Within HISS, a regular Al-O bond near the interface of amorphous Al2O3 on monolayer WSe2 (1.8 Å into the amorphous Al2O3 from interface 1, total charge 0, reaction: among the atoms of Al-O + H2, a step that breaks Al-O and H-H and forms Al-H, Al-O and O-H) (remark: one path at one site in one model; an end point may not be fully relaxed; the path dips below its end; not checked against measurements) is found to have an energy of the final state with respect to the neutral site plus free H2 of 1.15 eV.